Simulation summary

Mg₂Pb₂SnS₅ (R3m), (112̄0)-oriented surface, t_film = 7.9 Å; GGA-PBEsol (remark: doubtful: the cells may differ in a second way, such as a distortion that only some of them made, so their differences needn't come from the stated change); electron affinity χ: 3.35 eV
ordered Mg₀.₂₅Cd₀.₂₅Zn₀.₅Te (P3m1), (112̄0)-oriented surface, t_film = 6.6 Å; r²SCAN; electron affinity χ: 3.26 eV
TiSn₃S₂Se₆ (Cm), two-dimensional (2D) nanosheet, 2-layer-thick film; MS-B86bl (remark: doubtful); electron affinity χ: 5.63 eV
Rb2MgCdF6 (Fm-3m), (110) surface, 11.9 Å film; HSE12s; electron affinity χ: 3.37 eV
InSb₃S₆ (Cmc2₁), two-dimensional (2D) nanosheet, 2-layer-thick film; sX-LDA; electron affinity χ: 4.64 eV
K₃Cl₂I (P3̄m1), (112̄0)-oriented surface, t_film = 9.2 Å; GGA-PBEsol; electron affinity χ: 1.61 eV
Ca2FeReO6 (P21/c), (010) surface, 5.5 Å film; HSE06; electron affinity χ: 3.66 eV
CdCl₂ (R3̄m), two-dimensional (2D) nanosheet, 3-layer-thick film; r2SCAN+D3(BJ); electron affinity χ: 3.98 eV
AgNiO₂, (100) surface slab, around 10 Å in thickness, indices relative to the ordered structure's axes; r²SCAN (remark: doubtful); electron affinity χ: 5.21 eV
AcHO₂ (P2₁/m), (010)-oriented surface, t_film = 12.2 Å; HSEsol; electron affinity χ: 0.95 eV
CsGdTe₄ (P4/nbm), (100)-oriented surface, t_film = 6.8 Å; HISS; electron affinity χ: 3.60 eV
Rb₂TeSe₂ (Cmc2₁), (110)-oriented surface, t_film = 19.0 Å; HSE06; electron affinity χ: 2.66 eV
RuCoPbO₆ (P312), (112̄0)-oriented surface, t_film = 5.0 Å; r²SCAN; electron affinity χ: 5.48 eV
Cs₂SnCl₃Br (I4mm), (100)-oriented surface, t_film = 5.5 Å; PBEsol+D3; electron affinity χ: 1.92 eV
AcAt₃, (0001) surface slab, thickness ≈ 12 Å, Br substituted for the outermost At; r2SCAN-L; electron affinity χ: 2.72 eV
BaHfWN₄ (P2₁/m), (100)-oriented surface, t_film = 10.8 Å; r²SCAN; electron affinity χ: 3.18 eV
ZrBrCl, neutral chlorine-on-bromine antisite (ClBr) in a sheet, 36 atoms per supercell; GGA-PBEsol (remark: doubtful); electron affinity χ: 3.04 eV
ordered K₀.₆Na₀.₄I (Immm), (010)-oriented surface, t_film = 3.4 Å; r2SCAN+D3(BJ)-ATM; electron affinity χ: 1.32 eV
MgNiO3 (R-3), (0001) surface, 13.5 Å film; LDA; electron affinity χ: 6.01 eV
Th₂N₂S (P3̄m1), (112̄0)-oriented surface, t_film = 15.9 Å; GGA-PBEsol; electron affinity χ: 2.24 eV
La₂ZnPtO₆ (R3̄), (112̄0)-oriented surface, t_film = 11.4 Å; WC; electron affinity χ: 4.56 eV
IrPTe (P2₁/c), (001)-oriented surface, t_film = 12.1 Å; HSE06; electron affinity χ: 4.50 eV
Pb4SnSSe4 (I4/m), (100) surface, 4.8 Å film; GGA-PBEsol; electron affinity χ: 4.18 eV
SnGe4C (I-4m2), (100) surface, 5.7 Å film, hydrogen-capped; HSE06; electron affinity χ: 3.75 eV